Simulation summary

| compound | symmetry | system | functional | remark | result |
|---|---|---|---|---|---|
| TiNi3SiGe | P-6m2 | under 6 GPa | PBEsol | - | calculated energy band gap 0.00 eV |
| OsMn2Al3 | P4/mmm | - | PBEsol+SOC | - | density of electronic states g(E) within roughly 0.2 eV on either side of the Fermi level 0.838 states/eV per atom; maximum atom-resolved spin moment 2.041 μ_B; maximum absolute local orbital moment 0.040 μ_B |
| Ba2IrS6 | Fm-3m | - | HSE06 | - | density of electronic states g(E) within roughly 0.2 eV on either side of the Fermi level 0.901 states/eV per atom |
| C5H8NO3PTe | P2_1/c | - | HSE06+D3 | - | calculated energy band gap 2.68 eV |
| NbS2 | P6_3/mmc | uniaxially strained by -3% along [11-20], zero transverse strain | GFN1-xTB (tight binding) | doubtful: it relaxed to a cell whose proportions differ from the given one's by over 8% | density of electronic states g(E) within roughly 0.4 eV on either side of the Fermi level 0.889 states/eV per atom; strain energy 4.889 meV atom⁻¹; uniaxial stress (tension positive) -3.947 GPa |
| MgScAlTe4 | I-4 | under uniaxial strain of +1% in the [110] direction | HSE06 | - | m_e* 0.50 m0 |
| GaSn | P-6m2 | - | r2SCAN | - | calculated energy band gap 0.00 eV |
| Co6BGa2 | P-62m | spins alternating (0001) planes | PBEsol | - | density of electronic states g(E) within roughly 0.2 eV on either side of the Fermi level 1.802 states/eV per atom; maximum atom-resolved spin moment 0.000 μ_B; E − E(FM start) 66.37 meV per Co atom |
| C6H4BCl3N2Te | C2/m | with the lattice vectors of C6H4BCl3N2Se | r2SCAN+D3(BJ) | - | mean NN distance 1.357 Å; mean bond length between the Te site and its 2 nearest neighbours 2.008 Å |
| Sc2GeO5 | C2/c | -1% uniaxial strain along [010] | r2SCAN | - | strain energy 0.752 meV atom⁻¹; uniaxial stress (tension positive) -1.897 GPa |
| Au2AsPS8 | P-4 | - | r2SCAN | - | m_e* 1.29 m0 |
| In5N2Sb3 | Immm | - | PBEsol | doubtful: the cells may differ in a second way, such as a distortion that only some of them made, so their differences needn't come from the stated change | V/N 21.7 Å³ per atom |
| LaBi2O4Cl | P4/mmm | under biaxial strain of +0.5% in the (001) plane | PBEsol | - | optical absorption threshold at 10 per micron 3.406 eV; spectral reflectance at 589 nm 21.03 %; 589 nm refractive index 2.691; optical constant k at λ = 589 nm 0.081; 193 nm refractive index 1.774; optical constant k at λ = 193 nm 1.953 |
| BaSrTl4S4 | P2/m | - | MACE-MPA-0 (machine-learned potential) | doubtful: it includes the strain energy of another functional's geometry | formation energy -1.04 eV per atom |
| Ta6C | P-31m | - | HSEsol | - | V/N 16.3 Å³ per atom |
| LiReO4 | I4_1cd | - | MVS | doubtful: the result may have an error that comes from the set-up or the analysis | m_e* 3.06 m0 |